Simulation summary

rSCAN gives Se-site Cl (next to 3 Ta) in TaSnS2Se2 (P3m1) (Cl doping level: 25%) a DOS within ~0.4 eV of E_F of 0.324 states/eV per atom.
DFT-PBE predicts that LuTiN2 (P4/mmm) has a DOS within ~0.4 eV of E_F of 0.306 states/eV per atom.
DFT-PBEsol gives Ge-site Pb (next to 6 Co and 3 Ti) in Ti3Co3Ge2Si (P3) (1-in-6 replacement) a DOS within ~0.4 eV of E_F of 0.721 states/eV per atom.
PBE+D3(BJ) gives ordered Li9Si2.5Ge1.5 (P3m1) a DOS within ~0.4 eV of E_F of 0.202 states/eV per atom.
BLYP gives C-site P (site 2 of 4) in NbSi3C4 (P3m1) (1-in-16 replacement) a DOS within ~0.4 eV of E_F of 0.276 states/eV per atom.
DFT (r2SCAN) gives a neutral Sn vacancy (next to 4 Sn) in Ge2Sn3 (C2/m) (30-atom cell) a DOS within ~0.4 eV of E_F of 0.231 states/eV per atom.
r²SCAN+rVV10 gives Mo2V2SeTe7 (P3m1) a DOS within ~0.4 eV of E_F of 0.267 states/eV per atom, a spin polarisation near the Fermi level of 23.41 % and a maximum atom-resolved spin moment of 1.171 Bohr magnetons.
DFT (LDA) gives a (11-20)-oriented surface of niccolite (NiAs) (slab thickness = 9.1 Å) a DOS within ~0.4 eV of E_F of 0.591 states/eV per atom.
DFT-PBEsol predicts that Nb2Co2NiPtSi4 (C222) has a DOS within ~0.4 eV of E_F of 0.610 states/eV per atom, a spin polarisation near the Fermi level of 1.28 %, a maximum atom-resolved spin moment of 0.212 Bohr magnetons and a NbCoNiSi2–NbCoPtSi2 mixing energy (I-4m2 endmembers as reference) of -2.612 meV per atom.
DFT-PBEsol gives TiTaGe2Si2 (F222) a DOS within ~0.4 eV of E_F of 0.308 states/eV per atom.
DFT-PBEsol predicts that Hf substituting for Ti in O3-NaTiO2 (R-3m) (25% Hf) has a DOS within ~0.4 eV of E_F of 0.478 states/eV per atom.
DFT (LDA) predicts that In substituting for Sn in SnGe (Pmma) (12.5% In) has a DOS within ~0.4 eV of E_F of 0.173 states/eV per atom.
DFT-PBEsol predicts that Bi substituting for Ge in Si2CGe (P-4m2) (1 in 8) has a DOS within ~0.4 eV of E_F of 0.262 states/eV per atom.
LAK gives NbMoSe3Te (P3m1) a DOS within ~0.4 eV of E_F of 0.408 states/eV per atom.
rVV10 gives Se-site As (next to 3 Nb) in NbWSe4 (P-6m2) (1-in-16 replacement) a DOS within ~0.4 eV of E_F of 0.446 states/eV per atom.
DFT (LDA) predicts that S-site Sb (site 4 of 4) in WMoS2Te2 (Pm) (Sb doping level: 25%) has a DOS within ~0.4 eV of E_F of 0.376 states/eV per atom.
DFT-PBEsol gives Hf2Ta3NbN6 (P-6m2) a DOS within ~0.4 eV of E_F of 0.267 states/eV per atom.
DFT-PBE predicts that a neutral vacancy on the Hf sublattice (site 1 of 3) in TiHf3C3N (R3m) (32-atom supercell) has a DOS within ~0.4 eV of E_F of 0.242 states/eV per atom.
DFT-PBE predicts that Bi13O20 (I23) (remark: doubtful) has a DOS within ~0.4 eV of E_F of 0.086 states/eV per atom.
DFT-PBEsol gives TiMo (Cmmm) a DOS within ~0.4 eV of E_F of 1.120 states/eV per atom.
DFT-PBE gives neutral antisite Zr on the W sublattice in ZrWC (P3m1) (27-atom supercell) a DOS within ~0.4 eV of E_F of 0.581 states/eV per atom.
PBE+D3(BJ) gives a neutral vacancy on the Se sublattice (site 2 of 4) in Nb3MoS4Se4 (Pm) (24-atom supercell) (remark: doubtful) a DOS within ~0.4 eV of E_F of 0.556 states/eV per atom.
optB88-vdW gives a neutral O interstitial in SnGeSi (P3m1) (24-atom cell) (remark: doubtful) a DOS within ~0.4 eV of E_F of 0.063 states/eV per atom.
revPBE predicts that L12 Ag3In (Pm-3m) (remark: doubtful: the k-mesh, or the interpolation on it, may be too coarse) has a DOS within ~0.4 eV of E_F of 0.299 states/eV per atom.
TPSS gives P-site Se in Hg2PI (R3m) (Se doping level: 14.3%) (remark: doubtful) a DOS within ~0.4 eV of E_F of 0.127 states/eV per atom.
r²SCAN+D3(BJ) predicts that ordered Ta0.5Nb0.5S2 (P2/m) has a DOS within ~0.4 eV of E_F of 0.485 states/eV per atom, a maximum zone-centre vibrational frequency of the computational cell of 390.0 1/cm and a TaS2–NbS2 mixing energy (P-3m1 endmembers as reference) of -3.265 meV per atom.
DFT (r2SCAN) gives a neutral Sn vacancy (next to 4 Au and 2 Cu) in Au5CuSn6 (C2/m) (36-atom cell) a DOS within ~0.4 eV of E_F of 0.365 states/eV per atom.
LAK predicts that a neutral Si vacancy (next to 4 Si) in SnSi3Ge4 (P3m1) (32-atom cell) has a DOS within ~0.4 eV of E_F of 0.154 states/eV per atom.
DFT-PBE predicts that neutral antisite Cu on the Ca sublattice in Hg-1223 (HgBa2Ca2Cu3O8) (32-atom supercell) has a DOS within ~0.4 eV of E_F of 0.269 states/eV per atom.
optB86b-vdW predicts that Si4C3Sn (Pm) has a DOS within ~0.4 eV of E_F of 0.248 states/eV per atom.
DFT-PBE predicts that NbW (Cmmm) has a DOS within ~0.4 eV of E_F of 0.681 states/eV per atom.
DFT-PBE predicts that HfZr3C3N (R3m) has a DOS within ~0.4 eV of E_F of 0.162 states/eV per atom.